DFT results

Formula, Space group, Case, Theory, Remark, Result, measured
YLa3O6, "P3m1, #156", "N dopant on an O site (site 4 of 6), sublattice concentration 1/18", PBEsol, -, energy of substitution 5.5 eV, -
CoB4 (0 1 0), "Pnnm, #58", 10.6 Å slab, PBE, -, workfunction 5.5 eV, -
Ga3Ge2, R-3m, -, PET-OMAD-S (machine-learned potential), -, mean atomic volume 18 Å³ per atom, -
Co3Nb, "P6_3/mmc, #194", -, PBE, -, a 5.168 Å; unit-cell edge length c 4.150 Å; ρ 9.332 g cm⁻³; average nearest-neighbor distance ⟨dNN⟩ 2.487 Å; shortest interatomic distance d_min 2.454 Å, -
ZrTe2, "P-3m1, #164", "nanosheet, layer count 1", rSCAN, -, workfunction 5.0 eV, -
RuZrCaSrO6, "I-4, #82", -, PBE, doubtful: it includes the strain energy of another functional's geometry, formation energy -2.5 eV per atom, -
CoMnP, "P-62m, #189", -, MACE-MPA-0 (machine-learned potential), -, formation energy -0.7 eV per atom, -
Hf2ZrCN2, Imm2, -, PET-OMAD-S (machine-learned potential), without LO-TO splitting, highest Γ-point phonon frequency 621 cm⁻¹, -
ZnMn, "Pm-3m, #221", -, PBE+SOC, -, average DOS within approximately ±0.4 eV of the Fermi level 0.555 states/eV per atom; max. atomic spin moment ms 2.776 μ_B, "Mn0.50Zn0.50 (alloy, β1, CsCl type, Pm-3m): ordered moment = 3.4 μB (for Mn, canted, total Mn moment, neutron diffraction)"
heideite (Ti2FeS4), -, "(0 0 1) slab, 5.3 Å slab", PBEsol, -, average DOS within approximately ±0.2 eV of the Fermi level 0.918 states/eV per atom; spin polarization near the Fermi level -41.90 %; max. atomic spin moment ms 2.741 μ_B, -
ordered W0.5Mo0.5Se2, "Cm, #8", -, PBE+D3(BJ), -, mean atomic volume 20 Å³ per atom, -
NiCoH2, "P4/mmm, #123", -, r²SCAN, -, magnetic moment per atom 0.4 μB/atom, -